DFT results

InS, atomically thin sheet, using the InSe cell parameters / r²SCAN / CBM depth below vacuum: 4.8 eV
trigonal SiC (space group P3m1, No. 156), -2.4% (10-10) biaxial strain / GW (G0W0 from PBEsol) / calculated minimum vertical band gap: 3.701 eV [measured: unstrained SiC (cubic, F-43m): smallest direct gap = 6.0 eV (300 K)]